First-principles data

* cubic TaMn3N4 [P-43m, cubic]: r²SCAN modulus of rigidity (G) 53 GPa, Young's modulus 142 GPa
* tetragonal Zn2PdCo [P4/mmm, tetragonal]: r²SCAN modulus of rigidity (G) 54 GPa, Young's modulus 145 GPa